First-principles data

formula  case  theory  remark  result
gas-phase ion-pair formation e⁻ + Rh(hfac)(cod) → Rh(hfac)⁻ + cod⁺ + e⁻  cod: 1,5-cyclooctadiene, hfac: hexafluoroacetylacetonato  B2GP-PLYP-D3(BJ)//ωB97X-D3(BJ)  not checked against measurements; the double hybrid and the other functionals disagree  thermochemical threshold at 0 K 11.33 eV
zincblende zinc selenide  N_Se-H_i pair, charge 0, C3v symmetry, local vibrational mode: the 3rd highest of 4, 2-fold degenerate  DFT-r2SCAN  -  harmonic frequency shift on replacing the defect's hydrogen with deuterium -36.1 cm^-1; harmonic frequency ratio r = ω(H)/ω(D) for deuterium substitution of the defect's hydrogen 1.075; Δω_harm (¹⁴N → ¹⁵N at the defect N) -14.2 cm^-1